{"formula": "Ti3VGa2", "sg": "Cmmm", "xc": "r2SCAN", "bulk modulus [GPa]": 118}
{"formula": "MnHfF6", "sg": "C2/m", "xc": "r²SCAN+U+rVV10", "electron mass (at 2° from [101]) [m_e]": 0.59, "electron mass (at 2° from [10−1]) [m_e]": 0.65, "electron mass (along b) [m_e]": 0.84}
{"formula": "Sc2Ni2Pd", "sg": "P4/mbm", "xc": "r2SCAN", "mean Bader charge (Sc) [e]": 1.57, "mean Bader charge (Ni) [e]": -1.04, "mean Bader charge (Pd) [e]": -1.06}
{"formula": "MgN2Cl2", "sg": "C2/m", "xc": "r²SCAN+SOC", "valence spin splitting [meV]": 0.00, "valence spin splitting coefficient α [eV Å]": 0.00, "conduction spin splitting [meV]": 0.00, "conduction spin splitting coefficient α [eV Å]": 0.00}
{"formula": "La2ZnO2", "sg": "I4/mmm", "xc": "r2SCAN", "energy of formation [eV per atom]": -2.5}
{"formula": "Ba2CrNbS6", "sg": "C2/m", "xc": "r2SCAN", "electron mass (along b) [m_e]": 0.35, "electron mass (at 7° from the normal to the ab plane) [m_e]": 4.2, "electron mass (at 7° from a) [m_e]": 14}
{"formula": "CaO", "xc": "HSE06", "calculated band gap [eV]": 5.3, "experimental value": "band gap 7.0 eV"}
{"formula": "Nb12PtAu3", "sg": "Pmmm", "xc": "r2SCAN", "interband ε2 (0.5 eV)": 127, "interband ε2 (0.75 eV)": 95, "interband ε2 (1 eV)": 62, "interband ε2 (1.25 eV)": 46, "interband ε2 (1.5 eV)": 43, "interband ε2 (2 eV)": 32}